Simulation summary

| Compound | System | Theory | Remark | Si-C distance at the transition state (a bond that the reaction forms, shorter of two) [Å] | Si-C distance at the transition state (a bond that the reaction forms, longer of two) [Å] | Lower bound on the transition state's imaginary frequency [cm-1] |
|---|---|---|---|---|---|---|
| otherwise H-covered 4H-SiC(000-1) | reaction SiHCl(g) → SiHCl* (addition to dangling bonds; the Si atom bridges the two sites) at two neighbouring top atoms (bare C and bare C), 0.98 nm² cell | r2SCAN+rVV10 | the saddle may be that of another motion | 1.85 | 3.48 | 37 |